DFT results

When a mercury substitutional on hafnium in monoclinic HfO2 [No. 14] (charge -1, spin 1/2, about C1 symmetry, nucleus: Hf with 7 O at 2.05 to 2.26 Å, 2.08 Å from the atom with the most spin) is calculated with HSE (remark: the isotropic part lacks core polarization), the smallest-magnitude principal value of the ¹⁷⁷Hf hyperfine tensor is -13.1 MHz, the ¹⁷⁷Hf principal hyperfine coupling constant (middle by magnitude) is -16.6 MHz and the largest-magnitude principal value of the ¹⁷⁷Hf hyperfine tensor is -17.1 MHz.
We ran HSE on Ga on Hf's site next to interstitial H in HfZrO4 [Pc] (polar orthorhombic phase, Hf and Zr in alternate (001) planes, charge -1, spin 1/2, about C1 symmetry, nucleus: Hf with 7 O at 2.05 to 2.25 Å, 3.39 Å from the atom with the most spin) (remark: this charge is never the stable one; the isotropic part lacks core polarization) and found that its smallest-magnitude principal value of the ¹⁷⁷Hf hyperfine tensor is 2.32 MHz, its ¹⁷⁷Hf principal hyperfine coupling constant (middle by magnitude) is 2.60 MHz and its largest-magnitude principal value of the ¹⁷⁷Hf hyperfine tensor is 3.69 MHz.
When a titanium substitutional on hafnium next to a phosphorus substitutional on silicon in hafnon (HfSiO4) (charge 0, spin 1/2, about C2v symmetry, nucleus: Hf with 8 O at 2.11 to 2.27 Å, 3.71 Å from the atom with the most spin, mean of 2 alike) is calculated with HSE (remark: hardly checked against measurements for such a metal; the isotropic part lacks core polarization), the smallest-magnitude principal value of the ¹⁷⁷Hf hyperfine tensor is 3.07 MHz, the ¹⁷⁷Hf principal hyperfine coupling constant (middle by magnitude) is 3.22 MHz and the largest-magnitude principal value of the ¹⁷⁷Hf hyperfine tensor is 4.14 MHz.
We ran HSE on an aluminum-site vacancy next to a hafnium substitutional on aluminum in θ-Al2O3 [No. 12] (charge +1, spin 3/2, on the Al site with 4 O at a mean 1.77 Å and the Al site with 4 O at a mean 1.77 Å, about Cs symmetry, nucleus: Hf with 6 O at 1.98 to 2.16 Å, part of the defect, 3.41 Å from the atom with the most spin) (remark: the ground state is unsure; the isotropic part lacks core polarization) and found that its smallest-magnitude principal value of the ¹⁷⁷Hf hyperfine tensor is -4.08 MHz, its ¹⁷⁷Hf principal hyperfine coupling constant (middle by magnitude) is -5.91 MHz and its largest-magnitude principal value of the ¹⁷⁷Hf hyperfine tensor is -6.38 MHz.